DFT results

Q: What does PBEsol+SOC give for orthorhombic CoNiSnSb (Pmma, No. 51)?
A: The density of states within about 0.4 eV of the Fermi energy is 0.689 states/eV per atom.

Q: What does PBEsol give for Ti on the Nb site (Ti$_\text{Nb}$) in orthorhombic NbSn$_{5}$ (Pmma, No. 51) (site fraction 1/4)?
A: The density of states within about 0.4 eV of the Fermi energy is 0.488 states/eV per atom.